Calculated properties

With LDA, we obtain for Pt₂MnMgN (No. 123) (remark: not the ground state) a magnetic moment of 0.42 μB/atom.

Calculations on Ag₂NiCo (No. 187) with LDA yield a magnetic moment of 0.48 μB/atom.

Calculations on V₃GeO₈ (No. 71) with r²SCAN yield a magnetic moment of 0.25 μB/atom.

With PBEsol, we obtain for InCo₇ (No. 225) (under 5 GPa pressure) a magnetic moment of 1.26 μB/atom.